B4Mo3 (space group Immm, No. 71) by vdW-DF-cx => calculated bandgap 0.00 eV
ordered Ga0.25Al0.75P0.75Sb0.25 (space group Cm, No. 8) by HSE06 => calculated bandgap 1.03 eV
Fe9Zn2Cd (space group Cmmm) by TM (remark: doubtful) => calculated bandgap 0.00 eV
GeSn2S3Se3 (space group R3) by r2SCAN => calculated bandgap 0.93 eV